DFT results

Within r2SCAN molecular dynamics, the recoil ejection of O from the surface of uncovered alpha-Al2O3(0001) surface (kick 50° from the outward normal at a random open azimuth to the O atom, which has 3 O-Al bonds to the surface and lies 0.14 Å below the highest atom, 1.37 nm² cell at 0 K, one trajectory after a recoil of 15.08 eV) is found to have a local magnetic moment in the atomic spheres of the O at 6.21 fs of 0.00 μB, a local magnetic moment in the atomic spheres of the O at 12.51 fs of 0.00 μB, a local magnetic moment in the atomic spheres of the O at 19.26 fs of 0.94 μB, a local magnetic moment in the atomic spheres of the O at 26.87 fs of 1.03 μB, a local magnetic moment in the atomic spheres of the O at 35.14 fs of 1.12 μB and a local magnetic moment in the atomic spheres of the O at 42.84 fs of 1.20 μB.
Within r2SCAN molecular dynamics, the recoil ejection of O from the surface of O/Al(110) at a coverage of 13.3 atoms/nm² (kick along the outward normal to the O atom, which has 2 O-Al bonds to the surface and is outermost, 0.90 nm² cell at 0 K, one trajectory after a recoil of 10.72 eV) is found to have a local magnetic moment in the atomic spheres of the O at 4.86 fs of 0.00 μB, a local magnetic moment in the atomic spheres of the O at 10.49 fs of 0.00 μB, a local magnetic moment in the atomic spheres of the O at 16.59 fs of 0.00 μB, a local magnetic moment in the atomic spheres of the O at 26.66 fs of 1.16 μB, a local magnetic moment in the atomic spheres of the O at 39.33 fs of 1.19 μB and a local magnetic moment in the atomic spheres of the O at 54.89 fs of 1.29 μB.
Within r2SCAN molecular dynamics, the recoil ejection of O from the surface of rearranged form of fluorinated β-Ga2O3(010), with terminal F and bridging F (kick along the outward normal to the O atom, which has 4 O-Ga bonds to the surface and lies 3.01 Å below the highest atom, 1.37 nm² cell at 0 K, one trajectory after a recoil of 11.9 eV) is found to have a local magnetic moment in the atomic spheres of the O at 62.15 fs of 1.52 μB, a local magnetic moment in the atomic spheres of the O at 74.59 fs of 1.56 μB and a local magnetic moment in the atomic spheres of the O at 89.99 fs of 1.57 μB.
The recoil ejection of O from the surface of bare TiN(100) + 8.4 O/nm² (kick along the outward normal to the O atom, which has 2 O-Ti bonds to the surface and is outermost, 0.71 nm² cell at 0 K, one trajectory after a recoil of 11.04 eV) was studied in r2SCAN molecular dynamics, where its local magnetic moment in the atomic spheres of the O at 4.76 fs equals 0.00 μB, its local magnetic moment in the atomic spheres of the O at 10.06 fs equals 0.00 μB, its local magnetic moment in the atomic spheres of the O at 15.3 fs equals 0.83 μB, its local magnetic moment in the atomic spheres of the O at 22.61 fs equals 0.95 μB, its local magnetic moment in the atomic spheres of the O at 31.05 fs equals 1.12 μB and its local magnetic moment in the atomic spheres of the O at 40.64 fs equals 1.20 μB.